{"formula": "Ge-Si scission intermediate (SiGe model cluster: Ge(SiH₃)F₂-SiH₃, etching species: OH⁻, solvent: water)", "case": "3 further explicit waters, etchant at 1 mol/L, associative path; at this point: adduct", "xc": "B3LYP-D4/C-PCM", "Ge-Si distance (bond to the leaving group) [Å]": 2.402, "Ge-O distance (new bond) [Å]": 1.848, "angle between the new bond and the bond to the leaving group [degrees]": 119}
{"formula": "lead-doped HfO₂ in the polar Pca2_1 phase, Pb on 9.38% of cation sites with compensating V_O on 4.69% of O sites", "case": "stress-free, single Hf₂₉Pb₃O₆₁ special quasirandom structure, collective polarization reversal through the Pbcm intermediate with oxygen crossing the cation planes", "xc": "r2SCAN+rVV10", "mean travel of the anions relative to the cations [Å]": 0.658, "effective charge of an anion over its travel [e]": -2.11}